When C substituting for B in NpB₁₂ (neptunium dodecaboride) (Fm3̄m) (dopant: C, 2.08%) is calculated with PBEsol, the DOS spin polarization near EF is 44.78 %.
When neutral interstitial H in francium copper fluoride (Fr₂CuF₆) (Fm3̄m) (supercell of 36 atoms) is calculated with r2SCAN (remark: doubtful), the DOS spin polarization near EF is 99.04 % and the total magnetic moment per cell is 5 Bohr magnetons.
When Cu substituting for Pd in ScPdNi2 (P4/mmm) (1 in 8) is calculated with PBEsol (remark: doubtful: the average over energy may be far from the value at the Fermi level itself, and can even change the other way), the DOS spin polarization near EF is -17.22 %.
When the (110) facet of Co-Pt-Ni compound Co₂PtNi₂ (I4/mmm) (3.6 Å thick film) is calculated with PBEsol, the DOS spin polarization near EF is -63.75 % and the maximum atom-resolved spin moment is 1.877 Bohr magnetons.
We ran PBEsol on La substituting for Pr in PrNi2Ge2 (I4/mmm) (1 in 5) and found that its DOS spin polarization near EF is 51.47 %, its total magnetic moment per cell is 8.047 Bohr magnetons and its maximum atom-resolved spin moment is 1.965 Bohr magnetons.
We ran PBEsol on Li14MnCuO9 (P3) (remark: doubtful) and found that its DOS spin polarization near EF is 55.13 %.
When the Mn₂CaNP(100) surface (Cmcm) (7.1 Å thick film) is calculated with BEEF-vdW (remark: doubtful), the DOS spin polarization near EF is 2.79 %.
We ran r2SCAN on the (110) facet of Fe-Pt-Pd compound Fe₅Pt₄Pd (P4/mmm) (3.8 Å thick film) (remark: doubtful) and found that its DOS spin polarization near EF is -62.69 %.